DFT results

When Ga substituting for Mg (site 3 of 3) in Mg5Zn3O8 (space group P2/m) (1 in 10) is calculated with HSE06 hybrid DFT (remark: doubtful: it includes the strain energy of another functional's geometry), the substitution energy E_sub is 4.6 eV. We ran r²SCAN+rVV10 on Hf substituting for Zr in K2SnZrSe4 (space group P2/m) (1 in 4) (remark: doubtful: it includes the strain energy of another functional's geometry) and found that its substitution energy E_sub is 0.2 eV. When Sn substituting for Pb in pyrite-type PbO2 (space group Pa-3) (1 in 16) is calculated with PET-OMat-S+D3(BJ) (machine-learned potential), the substitution energy E_sub is -2.3 eV. We ran DFT (PBEsol) on a substitutional Zn impurity at the Hg site in Cu2 Hg1 S2 Sn1 Te2 (space group Fmm2) (substitution level 1/4) and found that its substitution energy E_sub is -0.7 eV. When B substituting for Se (3-fold site) in Mo3Se4 (space group R-3) (1 in 16) is calculated with DFT (PBEsol), the substitution energy E_sub is 3.5 eV. When a substitutional Sn impurity at the Ge site in strontium rhodium germanide (Sr2Rh5Ge4) (space group Fmmm) (substitution level 1/12) is calculated with DFT (PBEsol), the substitution energy E_sub is 0.3 eV. When a substitutional Te impurity at the S site (site 2 of 3) in Cu2 S3 Se1 Sn1 Zn1 (space group P1) (substitution level 1/12) is calculated with HSE06 hybrid DFT, the substitution energy E_sub is 0.8 eV. We ran DFT (PBEsol) on a substitutional In impurity at the Zr site in WC-type zirconium monotelluride (substitution level 1/18) and found that its substitution energy E_sub is 3.0 eV.